Simulation summary

[r2SCAN+rVV10] LiPb(10-11) grown on LiF(100) (remark: this method failed a lab check: work of separation): interface separation energy = 0.248 J/m^2
[r2SCAN+rVV10] Pt(100) grown on NaF(100) (remark: this method failed a lab check: work of separation): interface separation energy = 0.472 J/m^2
[r2SCAN+rVV10] P-6m2 ZrTe(10-11) on F-43m BN(110) (remark: this method failed a lab check: work of separation): interface separation energy = 1.90 J/m^2
[r2SCAN+rVV10] CuAlS2(101) grown on AgGaS2(110): interface separation energy = 0.484 J/m^2, shortest distance across the interface = 2.19 angstrom, interface dipole = 0.0728 eV